First-principles data

* ReF6 (Pnma): r2SCAN+rVV10 on-site magnetic moment m_Re 0.43 μ_B
* FeNb3(PO4)6 (R3): r2SCAN+U on-site magnetic moment m_Fe 4.11 μ_B